## [V(C6H4O2)(H2O)4]⁺(aq), octahedral, triplet, ligand bound by 2 phenolic O; ligand, in any protonation state: catecholate
ωB97M-V/SMD//B3LYP-D4 with 12 explicit outer waters results
summed IAO partial charge of the outer waters: 0.41 e

## [HfF(OH)4(H2O)]- (solvent: water), octahedral, singlet
ωB97M-V/SMD//B3LYP-D4 with 12 explicit outer waters results
summed IAO partial charge of the outer waters: -0.21 e

## dication [Zr(C2H3O2)2(H2O)4]²⁺ in water, dodecahedral, singlet, ligand bound by 4 carboxyl O; ligand, in any protonation state: acetate
ωB97M-V/SMD//B3LYP-D4 with 12 explicit outer waters results
summed IAO partial charge of the outer waters: 0.64 e

## [Al(C8H4O4)(H2O)4]⁺(aq), octahedral, singlet, ligand bound by 2 carboxyl O; ligand, in any protonation state: phthalate
ωB97M-V/SMD//B3LYP-D4 with 12 explicit outer waters results
summed IAO partial charge of the outer waters: 0.49 e

## [Y(C6H6O7)(H2O)5]⁺(aq), square antiprismatic, singlet, ligand bound by 1 alcohol OH and 2 carboxyl O, protonated at carboxyl O and coordinated alcohol O; ligand, in any protonation state: citrate
ωB97M-V/SMD//B3LYP-D4 with 12 explicit outer waters results
summed IAO partial charge of the outer waters: 0.47 e